DFT results

According to transition-state theory on optB88-vdW//r²SCAN+rVV10, tricarbonyl(trimethylenemethane)ruthenium adsorbed on a full inhibitor layer of (dimethylamino)trimethylsilane (bound by SiMe3(NMe2) → SiC5H14N* + ½ H2; 2.0 per nm²), less one molecule per cell, on bare Co(0001) (1.47 nm² cell) (remark: not checked against measurements; with estimated vibrations) has a Arrhenius activation energy of molecular desorption (250 °C) of 2.95 eV, a log10 of the rate constant of molecular desorption in s⁻¹ (150 °C) of -17.0, a log10 of the rate constant of molecular desorption in s⁻¹ (250 °C) of -10.2 and a log10 of the rate constant of molecular desorption in s⁻¹ (350 °C) of -5.7.
According to LC-ωPBE-D3(BJ)/SMD//B3LYP-D4, Si-O scission by H<sub>3</sub>PO<sub>4</sub> (aqueous, HSQ cluster model SiH(OSiH<sub>3</sub>)<sub>2</sub>-OSiH<sub>3</sub>) (3 extra explicit H2O, [etchant] = 1 M, associative pathway) (remark: this method missed its lab check; the change with temperature is unreliable) has a log10 of the Eyring rate per bond in s⁻¹ (80 °C, 1 mol/L of etchant) of -0.5 and a log10 of the Eyring rate per bond in s⁻¹ (160 °C, 1 mol/L of etchant) of -0.1.
At the r²SCAN+rVV10 level, a free-standing (101) film of 3 cation layers cut from tetragonal (P42/nmc) Hf0.5Zr0.5O2 (indexed on a 3.6 × 3.6 × 5.2 Å cell, Hf and Zr in alternate planes, bare) (remark: this method missed its lab check; it may have no barrier to the lower form; only metastable) shows a change from the bulk in the spacing between cation layers 1 and 2 (counted from the face with the higher vacuum level) of -1.9 % and a change from the bulk in the spacing between cation layers 2 and 3 (counted from the face with the higher vacuum level) of -2.0 %.
At the DFT (PBEsol) level, randomly distributed substitutional Al on W sites in ditungsten nitride (W<sub>2</sub>N) (I4<sub>1</sub>/amd) (W-site fraction 9%, overall site fraction 6.2/100) shows a root-mean-square displacement of the atoms from their lattice sites of 0.06 Å and a largest principal strain against the perfect crystal at equal volume (in any cell, uncertain by up to 2 points) of 1.0 %.
According to r²SCAN ΔSCF on HSE06 geometries, an O atom (bonded to 2 Si at 1.62 to 1.65 Å with an angle of 149°; 1.6 Å from the defect's centre; 0.3 Å into the Si from the interface) at a regular Si-Si bond with added 2 F (charge 0; 0.6 Å into the Si from the interface) in a stack of SiO<sub>2</sub>/Si(001) (model 3) (remark: atoms' shifts narrowly missed their lab check; one small model of the interface; atoms move off their sites) has a core-level O 1s binding-energy shift (relative to the same atom without the defect) of 0.53 eV.
At the DFT (r2SCAN) level, an Ru atom inserted into amorphous Al<sub>3</sub>O<sub>3</sub>N (q = +4, average of the lowest-energy sites of the cells) (remark: this method missed its lab check; a learned potential made the glass) shows a distance from Ru to its nearest atom of 1.80 Å.
According to ωB97M-V/SMD//B3LYP-D4, the aqueous oxidation of the Si-H bond of SiF3-H by peracetic acid (3 further explicit waters, etchant at 1 mol/L, multistep oxidation) (remark: this method missed its lab check) has an electronic energy of the reactant complex relative to the separated reactants of -19.6 kJ/mol, an electronic energy of the first transition state relative to the separated reactants (Si-O forms and H transfer) of -19.9 kJ/mol, an electronic energy of the intermediate relative to the separated reactants (adduct) of -35.1 kJ/mol and an electronic energy of the product complex relative to the separated reactants of -507.8 kJ/mol.
At the DFT (r2SCAN) level, layered hexagonal (held flat) Al0.67Sc0.33N with La on 16.7% of the cation sites (clamped to the wurtzite phase's (0001) plane at +2% biaxial strain, one quasi-random Al24Sc16La8N48 cell) (remark: not checked against measurements) shows a lattice constant a of 3.491 Å and a lattice constant c of 4.749 Å.
According to LAK on r²SCAN geometries, an O atom (bonded to 1 Ga and 2 Zn; 3.83 Å from the defect) at interstitial H (charge -1; as a hydroxyl; nearest metals Zn at 2.4 Å, Zn at 2.4 Å, Ga at 2.7 Å, In at 3.0 Å and Zn at 3.4 Å) in reduced-density amorphous InGaZnO<sub>4</sub> (ρ = 5.24 g cm⁻³) (remark: such values missed their lab check; a learned potential made the glass; metals trap two of the electrons, and in HSE06 such forms are almost never as stable as charge +1; includes a lasting rearrangement of the glass) has a quadrupole coupling C_Q of ¹⁷O of 4.56 MHz.
According to ωB97X-D3(BJ), the gas-phase ligand exchange MoO2Cl2 + Al(N(CH3)2)3 → MoO2(N(CH3)2)Cl + Al(N(CH3)2)2Cl has a Mo-N distance (new bond in the first product) of 1.89 Å, a Mo-N Mayer bond order (new bond in the first product) of 1.05, a Hirshfeld charge on the Mo in the first product of 0.88 e, a Al-Cl distance (new bond in the second product) of 2.10 Å, a Al-Cl Mayer bond order (new bond in the second product) of 1.13 and a Hirshfeld charge on the Al in the second product of 0.57 e.
At the DFT (PBEsol) level, a free-standing 1.01 nm diameter [100] nanowire of Pt (Fm-3m) (21 atoms per repeat) (remark: this method missed its lab check on elements' work functions) shows a work function of 5.33 eV.
At the r²SCAN ΔSCF level, an In atom (with a share of the trapped electrons; neighbours O at 2.11, 2.13 and 2.21 Å; nearest metal In at 2.93 Å; 2.74 Å from the defect) at interstitial H (charge -1; as a hydroxyl; nearest metals Ga at 2.5 Å, Ga at 2.6 Å, In at 2.7 Å, In at 2.7 Å and In at 2.8 Å) in amorphous mixed oxide of indium, gallium and zinc in the atomic proportions 2:1:1 (remark: not checked against measurements; a learned potential made the glass; metals trap two of the electrons, and in HSE06 such forms are almost never as stable as charge +1; includes a lasting rearrangement of the glass; without the cell's charged background, about 0.2 eV higher per unit of positive charge) shows a core-level In 3d binding-energy shift (relative to its element's mean in the defect-free film) of -0.14 eV.